Computed values

VHfP(1 1 2) surface (space group Pnma, No. 62) by r2SCAN -> WF 3.9 eV